{"compound": "Si-Al-P-O glass (cation ratio Si:Al:P = 67:26:7)", "method": "DFT (r2SCAN)", "remark": "a learned potential made the glass", "static relative permittivity": 4.176}